Hg6Tl2Te in C2/c by HSE06 → calculated energy band gap 0.00 eV